Calculated properties

compound	system	theory	remark	Bader charge of the attacked In [e]	Bader charge of the leaving O [e]	Bader charge of the molecule's S [e]	Bader charge of the transferred H [e]
a-InGaZnO$_4$	reaction In-O + H2S → In-SH + H-O of one molecule with one In-O bond, at the TS, representative 2.12 Å In–O bond, attacked In with 5 O neighbours, leaving O with 4 In neighbours at 90°, 99°, 117° to the bond	r²SCAN+rVV10	a learned potential made the glass; other bonds change too; the attacked bond doesn't fully break	1.90	-1.24	-0.20	0.31